* Ti(C2H4)I3* → TiI3* + C2H4* on Al-terminated Al3Ti(110): rev-vdW-DF2 (remark: the program warned about an electronic state) d(Ti–C) at the transition state for the bond being cleaved 3.92 Å, ν_imag of the transition state (magnitude, slab frozen) 40 cm⁻¹, q_Bader(ads) at the TS -2.06 e, ZPVE correction to the forward barrier height -0.02 eV